Computed values

Within r2SCAN ΔSCF, the Be-Cl pair (BeSi–ClC) in 4H-SiC (4H polytype, charge -1, on the Si site with 4 C at 1.88 to 1.89 Å and the C site with 4 Si at 1.88 to 1.90 Å, atom: Be with 3 C at 1.81 Å and 1 Cl at 2.22 Å, part of the defect) (remark: such values missed their lab check, which had only other elements; functionals differ on Be's initial-state shifts) is found to have an initial-state component of the Be 1s XPS chemical shift, referenced to beryllium substituting for silicon in the -2 charge state of 0.92 eV and a core-hole screening contribution to the Be 1s binding-energy shift with respect to substitutional Be_Si with charge -2 of 0.25 eV.